Simulation summary

Calculations on GdAlO3 crystallized in a perovskite lattice (SG Pnma, σij = 0, pseudocubic a ≤ b ≤ c) with PBEsol on r²SCAN+rVV10 geometries (remark: this method missed its lab check) yield an optical permittivity along a of 4.23, an optical permittivity along b of 4.36 and an optical permittivity along c of 4.36.
Calculations on rutile TiO2–HfO2 with (001) superlattice ordering (3 and 1 cation planes in turn, stress-free, space group Imma, the ideal rutile cell's axes a ≤ b) with PBEsol on r²SCAN+rVV10 geometries (remark: this method missed its lab check) yield an optical permittivity along a of 6.29, an optical permittivity along b of 6.29 and an optical permittivity along c of 7.38.